Calculated properties

the trigonal intermetallic PtCu4Ga (10-10) surface [P-3m1, No. 164] (film 14.4 angstroms in thickness) was studied in SG4, where its density of electronic states g(E) within roughly 0.2 eV on either side of the Fermi level equals 0.317 states/eV per atom.
Within GAM, rhombohedral platinum palladium germanide PtPd2Ge4 [R-3m, No. 166] is found to have a density of electronic states g(E) within roughly 0.2 eV on either side of the Fermi level of 0.375 states/eV per atom.
Within HSE06, the monoclinic yttrium rhodium silicide Y2RhSi2 (010) surface [C2/m, No. 12] (film 8.3 angstroms in thickness) is found to have a density of electronic states g(E) within roughly 0.2 eV on either side of the Fermi level of 0.493 states/eV per atom.
Within HSE06, the tetragonal intermetallic Co5GaAl4 (110) surface [P4/mmm, No. 123] (film 6.0 angstroms in thickness) is found to have a density of electronic states g(E) within roughly 0.2 eV on either side of the Fermi level of 0.362 states/eV per atom.
Within r²SCAN, the tetragonal intermetallic Ba4AgIn (101) surface [P4/mmm, No. 123] (film 15.9 angstroms in thickness) is found to have a density of electronic states g(E) within roughly 0.2 eV on either side of the Fermi level of 1.070 states/eV per atom.
Within HSE06+D3(BJ), a nanosheet of orthorhombic MoNbSe3Te [Pmn21, No. 31] (2 layers thick) is found to have a density of electronic states g(E) within roughly 0.2 eV on either side of the Fermi level of 0.543 states/eV per atom.
Within PBEsol, the tetragonal intermetallic TaIr (100) surface [I41/amd, No. 141] (film 9.7 angstroms in thickness) is found to have a density of electronic states g(E) within roughly 0.2 eV on either side of the Fermi level of 0.803 states/eV per atom.
A (110)-oriented slab of gold silicide Au4Si (~8 Å thick) was studied in r²SCAN (remark: doubtful), where its density of electronic states g(E) within roughly 0.2 eV on either side of the Fermi level equals 0.205 states/eV per atom.
the hexagonal yttrium gold aluminum germanide Y3AuAl3Ge2 (10-10) surface [P-62m, No. 189] (film 18.1 angstroms in thickness) was studied in PBEsol, where its density of electronic states g(E) within roughly 0.2 eV on either side of the Fermi level equals 0.464 states/eV per atom.
Within HSE06, a (100)-oriented slab of intermetallic YRh2Ga2 (with a thickness of about 8 Å, orientation given in the ordered crystal's own axes) is found to have a density of electronic states g(E) within roughly 0.2 eV on either side of the Fermi level of 0.362 states/eV per atom.
Within BLYP, the monoclinic Ir3Se2Te4 (110) surface [C2/m, No. 12] (film 7.7 angstroms in thickness) is found to have a density of electronic states g(E) within roughly 0.2 eV on either side of the Fermi level of 0.558 states/eV per atom.
Within r²SCAN, the cubic intermetallic ZrMnRh2 (110) surface [Fm-3m, No. 225] (film 6.6 angstroms in thickness) is found to have a density of electronic states g(E) within roughly 0.2 eV on either side of the Fermi level of 0.556 states/eV per atom, a spin polarization near the Fermi level of -20.67 % and a largest local magnetic moment (spin contribution) of 4.160 μ_B.
the monoclinic Pt3Ge2Si2 (001) surface [C2/m, No. 12] (film 5.0 angstroms in thickness) was studied in HSE06 (remark: doubtful), where its density of electronic states g(E) within roughly 0.2 eV on either side of the Fermi level equals 0.462 states/eV per atom.
the orthorhombic intermetallic TiCo6Al5 (010) surface [Cmmm, No. 65] (film 12.0 angstroms in thickness) was studied in LDA, where its density of electronic states g(E) within roughly 0.2 eV on either side of the Fermi level equals 0.550 states/eV per atom.
The (101) surface of Ti2Ge [P4/nmm] (9.7 Å film) was studied in optB88-vdW, where its density of electronic states g(E) within roughly 0.2 eV on either side of the Fermi level equals 1.303 states/eV per atom.
Within HSE03, tetragonal intermetallic Zr2NbBi [P4/mmm, No. 123] is found to have a density of electronic states g(E) within roughly 0.2 eV on either side of the Fermi level of 0.502 states/eV per atom and a mean carrier speed at the Fermi energy of 4.963 10⁵ m/s.
the tetragonal Rh2CeB2C (100) surface [I4/mmm, No. 139] (film 7.6 angstroms in thickness) was studied in BEEF-vdW (remark: doubtful: the average over energy may be far from the value at the Fermi level itself, and can even change the other way), where its density of electronic states g(E) within roughly 0.2 eV on either side of the Fermi level equals 1.824 states/eV per atom.
Within r²SCAN, the orthorhombic intermetallic V5Au (100) surface [Cmmm, No. 65] (film 6.5 angstroms in thickness) is found to have a density of electronic states g(E) within roughly 0.2 eV on either side of the Fermi level of 1.304 states/eV per atom.
Within HISS, the L10 RhV (110) surface (film 9.5 angstroms in thickness) is found to have a density of electronic states g(E) within roughly 0.2 eV on either side of the Fermi level of 0.695 states/eV per atom.
Within r²SCAN, the tetragonal intermetallic LaHfRh2 (110) surface [P4/mmm, No. 123] (film 9.2 angstroms in thickness) is found to have a density of electronic states g(E) within roughly 0.2 eV on either side of the Fermi level of 0.626 states/eV per atom.
rhombohedral magnesium hafnium arsenide MgHfAs2 [R3m, No. 160] was studied in r²SCAN, where its density of electronic states g(E) within roughly 0.2 eV on either side of the Fermi level equals 0.191 states/eV per atom and its mean carrier speed at the Fermi energy equals 5.974 10⁵ m/s.
Within BLYP, tetragonal intermetallic LaIrAl3 [I4mm, No. 107] is found to have a density of electronic states g(E) within roughly 0.2 eV on either side of the Fermi level of 0.612 states/eV per atom.
Within HSE06, the orthorhombic intermetallic LuAu3 (100) surface [Pmmn, No. 59] (film 7.4 angstroms in thickness) (remark: doubtful) is found to have a density of electronic states g(E) within roughly 0.2 eV on either side of the Fermi level of 0.316 states/eV per atom.
Within PBEsol, hexagonal intermetallic Mg3Y3Au2Cu [P-62m, No. 189] is found to have a density of electronic states g(E) within roughly 0.2 eV on either side of the Fermi level of 0.779 states/eV per atom.